First-principles data

bare m-HfO2(001) surface, surface Hf atom (bonded to 6 O; 0.8 Å below the adsorbate-free surface's top heavy atom) beside intact adsorbed SiMe3(NHSiMe3), areal coverage of 0.95 per square nanometer | r²SCAN ΔSCF on r²SCAN+rVV10 geometries (remark: its lab check passed, but had no case like this; the surface is metastable, as it has a lower form; its calibration, in a metal, may not carry over; at best metastable, as a reacted form is lower; a bond of the surface opens; less sure for a transition metal in a compound) | BE(Hf 4f7/2) relative to E_vac of the surface prior to adsorption (single-line experimental calibration): 21.86 eV